Simulation summary

Task: estimate the GW (G₀W₀@HSE06) result for LiRhSnZr (F-43m, no. 216).
Answer: computed band gap 1.8 eV

Q: What does r2SCAN+rVV10+SOC give for HfS3SeW (P3m1, no. 156)?
A: The density of states within about 0.2 eV of the Fermi level is 0.245 states/eV per atom.